| Crystal | Space group | Theory | Remark | Formation energy [eV/atom] |
|---|---|---|---|---|
| tetragonal Ni2PdAu3Zn6 intermetallic | I4mm, #107 | GGA-PBEsol | - | -0.28 |
| tetragonal ordered Hf1.5Zr0.5Rh | P4/mmm, #123 | r2SCAN+D3(BJ)+SOC | doubtful: it includes the strain energy of another functional's geometry | -0.62 |
| monoclinic La3PdZn intermetallic | C2/m, #12 | SG4 | doubtful: it includes the strain energy of another functional's geometry | -0.37 |
| monoclinic tantalum molybdenum selenide (TaMo2Se6) | Cm, #8 | OFR2 | doubtful: it includes the strain energy of another functional's geometry | -0.78 |
| hexagonal Ta3Ru3GeSi2 | P-62m, #189 | r²SCAN | - | -0.57 |
| NbPtPd4 | Cmmm | PET-OMat-S (machine-learned potential) | - | -0.41 |
| rhombohedral Rh3Cu intermetallic | R-3m, #166 | BEEF-vdW | doubtful: it includes the strain energy of another functional's geometry | 0.05 |
| triclinic Fe2Sn13 intermetallic | P-1, #2 | GGA-PBEsol | - | 0.02 |
| tetragonal yttrium scandium nitride (YSc2N3) | P4/nmm, #129 | PET-OMAD-S (machine-learned potential) | - | -1.97 |
| tetragonal TaPt14Cu intermetallic | P4/mmm, #123 | PET-OMat-S (machine-learned potential) | - | -0.24 |
| monoclinic barium nickel phosphide (BaNi2P3) | P21/c, #14 | r²SCAN | doubtful: it includes the strain energy of another functional's geometry | -0.78 |
| monoclinic indium gold arsenide (InAuAs2) | C2/m, #12 | r²SCAN | - | -0.17 |
| orthorhombic niobium telluride (NbTe5) | Cmcm, #63 | r2SCAN+SOC | doubtful: it includes the strain energy of another functional's geometry | -0.26 |
| HfZrSe4I4 | P1 | BEEF-vdW | - | -0.98 |
| orthorhombic Hf4Zr2GaBi2 intermetallic | Amm2, #38 | r²SCAN | - | -0.43 |
| InGa7Sb8 | Fmm2 | WC | doubtful: it includes the strain energy of another functional's geometry | -0.11 |
| Ba4TeSe3 | Im-3m | MS-PBEl | - | -1.88 |
| monoclinic MnPt2Pd6 intermetallic | C2/m, #12 | GGA-PBEsol | not the ground state | -0.12 |
| monoclinic copper zirconium sulfide (Cu2ZrS3) | C2/m, #12 | r2SCAN+D3(BJ)-ATM | - | -1.09 |
| tetragonal Ti4CuZn intermetallic | P4/mmm, #123 | GGA-PBEsol | - | -0.15 |
| tetragonal HfAuAg intermetallic | P4/mmm, #123 | r2SCAN+SOC | doubtful: it includes the strain energy of another functional's geometry | -0.33 |
| trigonal Ga2Al2P3Sb | P3m1, #156 | HSE | - | -0.48 |
| monoclinic cobalt nickel silicide (CoNi2Si6) | C2/m, #12 | MACE-MPA-0 (machine-learned potential) | - | -0.42 |
| cubic zinc lead selenide (Zn3PbSe4) | Pm-3m, #221 | r²SCAN | - | -0.42 |
| monoclinic barium calcium oxide (Ba5CaO6) | C2/m, #12 | vdW-DF-C09 | doubtful: it includes the strain energy of another functional's geometry | -3.02 |
| monoclinic Cu4TiGeSe6 | Cm, #8 | DFT-LDA | doubtful: it includes the strain energy of another functional's geometry | -0.36 |
| PdPt3Se8 | R-3 | r²SCAN | - | -0.22 |
| monoclinic strontium mononitride | C2/m, #12 | BEEF-vdW | doubtful: it includes the strain energy of another functional's geometry | -0.56 |
| Y4HfRh5 | P4/mmm | r2SCAN+D3(BJ) | - | -0.91 |
| monoclinic CuGe2As3 | Cc, #9 | HSE | - | -0.08 |
| monoclinic NaLa2TlSeS3 | Pm, #6 | r²SCAN | - | -1.90 |
| monoclinic Ba2CoB2O6 | C2/m, #12 | GGA-PBEsol | not the ground state | -2.39 |